ωB97X-D3(BJ) gives gaseous SbCl3(NH3) (name: amminetrichloroantimony) a largest Cl-Sb-N angle of 166 degrees.